In4 Ni2 Y1 (space group I4/mmm) by PBEsol -> density of states within about 0.2 eV of the Fermi level 0.635 states/eV per atom, shear modulus (Hill average) 21.88 GPa, Young's modulus (Hill average) 60.74 GPa, elastic constant C11 123.1 GPa, elastic constant C12 97.86 GPa, elastic constant C13 54.04 GPa
Cr1 Se1 Te1 (space group P3m1) by vdW-DF-cx -> net magnetic moment 0.80 μB per atom